First-principles data

When a vacancy complexed with B at a substitutional site in Si (charge q = -1, electron spin 1, symmetry ≈ C_3v) is calculated with r²SCAN on HSE06 geometries, the combined contribution of all boron atoms to the net spin magnetisation is 0.00 electrons and the combined contribution of all silicon atoms to the net spin magnetisation is 2.00 electrons.
We ran DD-PBE0 on HSE06 geometries on a H interstitial in zinc-blende BN (q = 0, S = 1/2, approximately C_3v symmetry) and found that its combined contribution of all boron atoms to the net spin magnetisation is 0.56 electrons, its combined contribution of all hydrogen atoms to the net spin magnetisation is 0.15 electrons and its combined contribution of all nitrogen atoms to the net spin magnetisation is 0.28 electrons.
We ran HSE06 on a B-on-Si substitution complexed with a B-on-Si substitution in 4H-SiC (4H, charge state -1, S = 1/2, hh configuration on the Si sublattice, approx. C1 symmetry) and found that its combined contribution of all boron atoms to the net spin magnetisation is 0.04 electrons, its combined contribution of all carbon atoms to the net spin magnetisation is 0.89 electrons and its combined contribution of all silicon atoms to the net spin magnetisation is 0.06 electrons.